When RbBe2CrF8 [R-3, no. 148] is calculated with HSE06, the largest magnitude of the magnetisation integrated over one Cr-centred atomic sphere is 2.44 Bohr magnetons.